Computed values

r²SCAN+rVV10 and HSE06 run on IrF5 in C2/c finished: low-frequency dielectric constant = 4